DFT results

Q: What does PBE give for TaPtGe [No. 129]?
A: The N(E) within ~0.2 eV of EF is 0.675 states/eV per atom.

Task: estimate the PBE result for NaAgO [I4/mmm] (+1% uniaxial strain along [001]).
Answer: static k value 6.7

Task: estimate the PBE+D3(BJ) result for HfSn3S8 [P2/m].
Answer: distance from tin to the closest atom in its first coordination shell 2.564 angstrom and maximum first-shell bond length around tin 2.622 angstrom

Q: What does PBE give for a sheet of GeSb2SeTe3 (+3.6% uniaxial strain in its plane, at right angles to a shortest lattice vector, other dimensions held)?
A: The strain energy is 6.931 meV atom⁻¹ and the uniaxial stress (tension positive) is 2.744 N/m.